First-principles data

Lu-doped wurtzite Al₀.₇₅Sc₀.₂₅N with Lu on 8.33% of cation sites, cell and ions relaxed to zero stress, single Al₃₂Sc₁₂Lu₄N₄₈ SQS cell; PBEsol (remark: the same calculation in r2SCAN+rVV10 missed its lab check); high-frequency dielectric constant perpendicular to the c axis 5.44; high-frequency relative permittivity ε∞ along c 5.71
monoclinic hafnium dioxide (P2₁/c, #14), Mg_Hf-Si_Hf complex, charge -2, C1 symmetry, local vibrational mode: the 2nd highest of 2, mainly a stretch of O-Si; RPBE at r2SCAN's lattice (remark: its lab check passed, but had no case like this; may lie within the host's longitudinal optical band); harmonic wavenumber 832 cm⁻¹